First-principles data

Crystal & Symmetry & Functional & Theoretical least direct gap [eV] & Density [g/cm³] & Energy above competing phases [meV/atom] \\
\hline
TlCuAu2S2 & C2/m & HSE & 1.70 & 7.47 & 18 \\